Simulation summary

Cu3AgBr2Cl6 [Cm]
functional: PBEsol+DMFT
long-time d-shell moment in the paramagnet (maximum over sites): 0.106 Bohr magnetons
max. d-shell μ_inst: 0.521 Bohr magnetons
quasi-particle mass in units of the bare band mass: 1.055

tetragonal Ba₂Cu₃BiO₆ [P4/mmm], neutral Bi vacancy (VBi), 48-atom supercell
functional: PBEsol+DMFT
long-time d-shell moment in the paramagnet (maximum over sites): 0.437 Bohr magnetons
max. d-shell μ_inst: 0.866 Bohr magnetons

monoclinic La₂ScTiO₆ [P2₁/c], (010) face, film thickness 8.5 Å
functional: PBEsol+DMFT
long-time d-shell moment in the paramagnet (maximum over sites): 0.918 Bohr magnetons
max. d-shell μ_inst: 1.345 Bohr magnetons

cubic VPd₃ [Pm-3m], Y substituting for vanadium (Y_V), sublattice concentration 1/8
functional: PBEsol+DMFT
long-time d-shell moment in the paramagnet (maximum over sites): 1.847 Bohr magnetons
max. d-shell μ_inst: 2.500 Bohr magnetons

Ni2Mo3O8 [P63mc]
functional: PBEsol+DMFT
long-time d-shell moment in the paramagnet (maximum over sites): 1.906 Bohr magnetons
max. d-shell μ_inst: 1.938 Bohr magnetons

La3Co2Ga3 [C2/m], (010) surface, 6.5 Å film
functional: PBEsol+DMFT
long-time d-shell moment in the paramagnet (maximum over sites): 0.137 Bohr magnetons
max. d-shell μ_inst: 1.403 Bohr magnetons
quasi-particle mass in units of the bare band mass: 1.111

WPd12 [Im-3], (001) surface, 3.7 Å film
functional: PBEsol+DMFT
long-time d-shell moment in the paramagnet (maximum over sites): 0.068 Bohr magnetons
max. d-shell μ_inst: 0.717 Bohr magnetons
quasi-particle mass in units of the bare band mass: 1.097

Sc2IrCo [P4/mmm], Mg substituting for Sc, 1 in 16
functional: PBEsol+DMFT
long-time d-shell moment in the paramagnet (maximum over sites): 0.275 Bohr magnetons
max. d-shell μ_inst: 1.458 Bohr magnetons

inverse Heusler Fe₂CoGe, Ti substituting for Ge (TiGe), sublattice concentration 1/8
functional: PBEsol+DMFT
long-time d-shell moment in the paramagnet (maximum over sites): 2.579 Bohr magnetons
max. d-shell μ_inst: 2.772 Bohr magnetons

tetragonal Ba₂CuO₂IBr [I4mm]
functional: PBEsol+DMFT
long-time d-shell moment in the paramagnet (maximum over sites): 0.838 Bohr magnetons
max. d-shell μ_inst: 0.934 Bohr magnetons

hexagonal YGaO₃ [P6₃cm], Cu substituting for Ga (CuGa), sublattice concentration 1/6
functional: PBEsol+DMFT
long-time d-shell moment in the paramagnet (maximum over sites): 0.000 Bohr magnetons
max. d-shell μ_inst: 0.829 Bohr magnetons

rhombohedral IrCoNi₂Al₄ [R-3m], neutral Ir vacancy (VIr), 32-atom supercell
functional: PBEsol+DMFT
long-time d-shell moment in the paramagnet (maximum over sites): 0.431 Bohr magnetons
max. d-shell μ_inst: 1.361 Bohr magnetons

tetragonal Mn₃Co₄Si [I4/mmm]
functional: PBEsol+DMFT
long-time d-shell moment in the paramagnet (maximum over sites): 3.353 Bohr magnetons
max. d-shell μ_inst: 3.552 Bohr magnetons

tetragonal CrPt₅P [P4/mmm], neutral Cr vacancy (VCr), 28-atom supercell
functional: PBEsol+DMFT
long-time d-shell moment in the paramagnet (maximum over sites): 3.569 Bohr magnetons
max. d-shell μ_inst: 3.796 Bohr magnetons

orthorhombic DyRu₂Si₂ [Fmmm]
functional: PBEsol+DMFT
long-time d-shell moment in the paramagnet (maximum over sites): 0.054 Bohr magnetons
max. d-shell μ_inst: 1.423 Bohr magnetons
quasi-particle mass in units of the bare band mass: 1.075

tetragonal RuSn₂ [I4/mcm], Zn substituting for Sn (ZnSn), sublattice concentration 1/16
functional: PBEsol+DMFT
long-time d-shell moment in the paramagnet (maximum over sites): 0.118 Bohr magnetons
max. d-shell μ_inst: 1.446 Bohr magnetons